DFT results

Crystal	Space group	System	Theory	Remark	A(¹¹B) principal value (smallest in magnitude) [MHz]	Intermediate-magnitude principal value of the ¹¹B hyperfine tensor [MHz]	Largest-magnitude principal value of the ¹¹B hyperfine tensor [MHz]	Core polarisation term of the ¹¹B isotropic HFCC [MHz]
h-BN	P63/mmc	vacancy of B, at the measured lattice, charge -1, spin 1, about D3h symmetry, nucleus: B with 3 N at 1.44 to 1.45 Å, 2.81 Å from the atom with the most spin, mean of 3 alike	HSE	in a test radical the isotropic part was over 25% off the all-electron value	0.14	-1.18	-1.70	0.16
alpha-quartz silicon(IV) oxide	-	C-B pair (C_O–B_Si), charge 0, spin 1/2, about C1 symmetry, nucleus: B with 2 O at 1.35 to 1.36 Å and 1 C at 1.55 Å, part of the defect, 1.55 Å from the atom with the most spin	HSE	in a test radical the isotropic part was over 25% off the all-electron value	-30.1	-34.0	-37.4	0.87